Computed values

Formula, Symmetry, System, Method, Remark, Result
Cu₂HgSiSSe₃, Cm, "(010) surface plane, film 4.0 angstroms in thickness", HSE06 hybrid DFT, -, calculated energy gap 2.2 eV
CaZr₄Zn₅, P4/mmm, "(110) surface plane, film 9.5 angstroms in thickness", MS-B86bl, doubtful: it includes the strain energy of another functional's geometry, E_surf 1.4 J m⁻²
HgZnSeTe, Pmn2₁, -, HSE06 hybrid DFT, -, calculated energy gap 0.5 eV
Sn₃Pb₃O₈, Pm, -, r2SCAN meta-GGA, -, "median photon energy of the optical transitions 4.851 eV; energy of mixing ΔE_mix (reference states: Pb₃O₄ and Sn₃O₄, both in space group Pbam) 178.8 meV/atom"
Mn₂VCo₆Ge₃, Immm, -, r2SCAN meta-GGA, -, Poisson's ratio (Voigt–Reuss–Hill average) 0.286; polycrystalline longitudinal sound velocity 6.279 km/s; vt (polycrystal) 3.439 km/s; θD from the mean sound velocity 503.7 K
Sr3Pt7Zn2, C2/m, -, SOGGA, -, density of states within about 0.4 eV of the Fermi energy 0.470 states/eV per atom
PbO₂, C2/m, "(001) surface plane, film 8.4 angstroms in thickness", DFT-LDA, doubtful: it includes the strain energy of another functional's geometry, E_surf 0.9 J m⁻²
CsCNSe, Pnma, -, WC, -, calculated Eg^dir 3.940 eV